Calculated properties

## trigonal BiIn2Te (P-3m1)
r²SCAN+rVV10 results
calculated band-gap energy: 0.00 eV

## ZnGa4P4S (R3m)
DFT (r2SCAN) results
calculated band-gap energy: 1.84 eV

## triclinic Bi8CuGa16S31 (P1)
DFT (r2SCAN) results
calculated band-gap energy: 0.53 eV

## orthorhombic potassium tritelluride (Pnma)
hybrid DFT (HSE06) results
calculated band-gap energy: 1.26 eV

## cubic In3O6Sc (Ia-3)
DD-RSH-CAM with spin-orbit coupling results
calculated band-gap energy: 4.60 eV

## tetragonal Pb4SnTe5 (I4/mmm)
r²SCAN+rVV10 results
calculated band-gap energy: 0.70 eV
measured: Pb0.8Sn0.2Te (alloy, Fm-3m): band gap 0.21 eV (300 K, p-type, near-surface region, from extrapolation of capacitance curve, electrolyte capacitance-voltage)

## tetragonal BeCd3S4 (I-42m)
DD-r²SCANH with spin-orbit coupling results
calculated band-gap energy: 3.21 eV

## triclinic Mo3O36ReSc17 (P1)
hybrid DFT (HSE06) results
calculated band-gap energy: 1.72 eV